Simulation summary

Within r2SCAN meta-GGA, Nb9Ge2Sb (10-14) [P-3c1, #165] is found to have a work function φ of 3.78 eV.
Within r2SCAN meta-GGA, the (110) surface of ReTc2Si [P4/mmm] is found to have a work function φ of 4.69 eV.
Within r2SCAN meta-GGA, LaScSb2 (10-14) [R-3m, #166] is found to have a work function φ of 4.02 eV.
Within r2SCAN meta-GGA, Li5SiSb4 (211) [P4/m, #83] is found to have a work function φ of 3.93 eV.
DyAlB4 (001) [Cmmm, #65] was studied in r2SCAN meta-GGA, where its work function φ equals 3.21 eV.
ZrRu2 (10-12) [P63/mmc, #194] was studied in r2SCAN meta-GGA, where its work function φ equals 3.98 eV.
Within r2SCAN meta-GGA, Nb12RhGe3 (111) [Fm-3, #202] is found to have a work function φ of 3.82 eV.
BaSrF (203) [P4/nmm, #129] was studied in r2SCAN meta-GGA, where its work function φ equals 2.50 eV.